With DFT-HSE06, we obtain for Ti4RuFe3 [#123] a density of states within about 0.2 eV of the Fermi energy of 0.159 states/eV per atom.
Calculations on ordered TiIn0.8Al0.2 (101) [#123] (t_film = 8.7 Å) with DFT (LDA) (remark: doubtful: it includes the strain energy of another functional's geometry) yield a surface energy γ of 1.78 J m⁻².
Calculations on P at the Te position (site 1 of 2) in ordered AgGaS0.5Te1.5 [#5] (1 out of 12) with DFT (LDA) (remark: doubtful: it includes the strain energy of another functional's geometry) yield a substitution energy E_sub of 0.85 eV.
Calculations on Cs2AgCoI4Cl2 [C2/m] with DFT-r2SCAN yield a ΔH_mix relative to Cs2AgCoCl6 (P-3m1) and Cs2AgCoI6 (P-3m1) of 2.294 meV atom⁻¹.
With rev-vdW-DF2, we obtain for Ti at the Zr position in ZrCoSi [#62] (1 out of 8) a density of states within about 0.4 eV of the Fermi energy of 0.717 states/eV per atom.
Calculations on Cd substituting for Mg (4-fold site) in Mg2SiO4 [Cmc21] (1 in 20) with DFT-r2SCAN (remark: doubtful: the cell isn't fully relaxed) yield a substitution energy E_sub of 4.03 eV.
With PET-MAD-S 1.6 (machine-learned potential), we obtain for a neutral Al antisite on the Ti site in Ti2NbRu6Al3 [#12] (vs. pure elements, 24 atoms/cell) a ΔE_f of 0.90 eV.
Calculations on tetragonal sodium thioantimonate (001) [#114] (t_film = 10.8 Å) with r2SCAN+D3(BJ)-ATM yield a calculated E_gap of 2.59 eV.
With DFT (LDA), we obtain for a neutral Sb antisite on the Al site in ordered Ga0.8Al0.2Sb [#119] (vs. pure elements, 50 atoms/cell) (remark: doubtful: it includes the strain energy of another functional's geometry) a ΔE_f of 1.57 eV.
Calculations on CaLa2ZrO6 (10-10) [#148] (t_film = 5.2 Å) with HISS+SOC yield an ionisation energy of 6.16 eV.
Calculations on the (100) surface of Ta5WC6 [C2/m] (14.1 Å film) with DFT-PBEsol yield a WF of 4.24 eV.
Calculations on Na2LiNb3Rh3In3 [#44] with DFT-HSE06 (remark: doubtful) yield an effective mass of electrons of 0.25 m₀.
Calculations on MoTlOI4 [P1] with HISS (remark: not the ground state) yield a maximum local spin moment of 0.541 μB.
Calculations on SrPdNiGa5 [#44] with PET-OMat-S (machine-learned potential) yield an enthalpy of formation of -0.47 eV/atom.
With DFT-PBEsol, we obtain for YCu2Ga2 [#129] a density of states within about 0.2 eV of the Fermi energy of 0.463 states/eV per atom.
Calculations on a neutral N vacancy (site 1 of 8) in ordered Sc0.125In0.125Al0.75N [#156] (64-atom host supercell) with DFT-r2SCAN yield a calculated maximum bandgap in the neighbourhood of the Fermi energy of 1.763 eV and a calculated occupied-unoccupied gap of 0.000 eV.
Calculations on TiWMoAl [#216] with r2SCAN+SOC yield an enthalpy of formation of -0.15 eV/atom.
With DFT-r2SCAN, we obtain for a neutral Co antisite on the Ni site (site 3 of 3) in Fe2CoNi5 [#55] (32-atom host supercell) an average outward relaxation of the first-neighbor shell around the defect of 0.001 Å and a greatest distance moved by any host atom of 0.025 Å.
Calculations on ordered Ga0.6Al0.4P (100) [#44] (t_film = 7.7 Å) with DFT-r2SCAN yield a surface energy γ of 0.96 J m⁻².
Calculations on Ti4FeRu3Al8 [#215] with DFT-PBEsol yield a hole conductivity effective mass (directional harmonic mean) of 0.879 m₀ and a ΔH_mix relative to TiRuAl2 (F-43m) and TiFeAl2 (F-43m) of 1.683 meV atom⁻¹.
With optB88-vdW, we obtain for Ca at the Mg position (site 2 of 3) in SrMg9Y2 [#12] (1 out of 27) a density of states within about 0.4 eV of the Fermi energy of 0.791 states/eV per atom.
Calculations on neutral Cu in an interstitial position in Hf2TiTe6 [#148] (36-atom host supercell) with r2SCAN+D3(BJ) yield a density of states within about 0.4 eV of the Fermi energy of 0.401 states/eV per atom.
Calculations on Mn at the Mg position in cubic magnesium nitride (1 out of 24) with DFT-HSE06 yield a lattice constant a of 9.922 Å, a ⟨d_NN⟩ (dopant site, 4-fold coordination) of 2.161 Å and a per-atom volume change ΔV/V_0 of 0.076 %.
Calculations on the (010) surface of Hf2NiSi2 [C2/m] (5.8 Å film) with DFT-r2SCAN yield a surface energy γ of 2.54 J m⁻².